Calculated properties

## rhombohedral Ca3Pd8Ga in R3m, #160
r2SCAN results
EFG tensor eigenvalue Vzz for Ga: -4.63 ×10²¹ V/m²
(Vxx − Vyy)/Vzz at the Ga site: 0.00
magnitude of the Ga quadrupole coupling constant: 19.2 MHz
highest zero-field quadrupole resonance frequency of the Ga nuclei: 9.58 MHz

## monoclinic AgMn3I8 in C2/m, #12
r2SCAN+U+rVV10 results
EFG tensor eigenvalue Vzz for Ag: -0.29 ×10²¹ V/m²
(Vxx − Vyy)/Vzz at the Ag site: 0.93

## orthorhombic Cs2MnV2O6Br2 in Cmm2, #35
r2SCAN+U results
EFG tensor eigenvalue Vzz for Cs: 4.70 ×10²¹ V/m²
(Vxx − Vyy)/Vzz at the Cs site: 0.19
magnitude of the Cs quadrupole coupling constant: 0.390 MHz
highest zero-field quadrupole resonance frequency of the Cs nuclei: 0.083 MHz
EFG tensor eigenvalue Vzz for Mn: -8.84 ×10²¹ V/m²
(Vxx − Vyy)/Vzz at the Mn site: 0.24

## Sr2MgSbO6 in Fm-3m
r2SCAN results
EFG tensor eigenvalue Vzz for Sr: 0.00 ×10²¹ V/m²
EFG tensor eigenvalue Vzz for Mg: 0.00 ×10²¹ V/m²
EFG tensor eigenvalue Vzz for Sb: 0.00 ×10²¹ V/m²
EFG tensor eigenvalue Vzz for O: 4.19 ×10²¹ V/m²
(Vxx − Vyy)/Vzz at the O site: 0.00
magnitude of the O quadrupole coupling constant: 2.59 MHz

## PbMgNiO4 in Imma
r2SCAN+U results
EFG tensor eigenvalue Vzz for Ni: -0.29 ×10²¹ V/m²
(Vxx − Vyy)/Vzz at the Ni site: 0.26
magnitude of the Ni quadrupole coupling constant: 1.13 MHz
highest zero-field quadrupole resonance frequency of the Ni nuclei: 0.573 MHz

## KGa2VO6 in C2/c
r2SCAN results
EFG tensor eigenvalue Vzz for K: 1.88 ×10²¹ V/m²
(Vxx − Vyy)/Vzz at the K site: 0.64
magnitude of the K quadrupole coupling constant: 2.74 MHz
highest zero-field quadrupole resonance frequency of the K nuclei: 1.46 MHz
EFG tensor eigenvalue Vzz for Ga: -3.30 ×10²¹ V/m²
(Vxx − Vyy)/Vzz at the Ga site: 0.85

## monoclinic Fr2SnTe2Se in C2/m, #12
r2SCAN+rVV10 results
EFG tensor eigenvalue Vzz for Sn: -12.0 ×10²¹ V/m²
(Vxx − Vyy)/Vzz at the Sn site: 0.78
EFG tensor eigenvalue Vzz for Se: -30.9 ×10²¹ V/m²
(Vxx − Vyy)/Vzz at the Se site: 0.34

## CuInCr4S8 in R3m
r2SCAN results
EFG tensor eigenvalue Vzz for Cu: -0.54 ×10²¹ V/m²
(Vxx − Vyy)/Vzz at the Cu site: 0.00
magnitude of the Cu quadrupole coupling constant: 2.85 MHz
highest zero-field quadrupole resonance frequency of the Cu nuclei: 1.43 MHz
EFG tensor eigenvalue Vzz for In: -1.65 ×10²¹ V/m²
(Vxx − Vyy)/Vzz at the In site: 0.00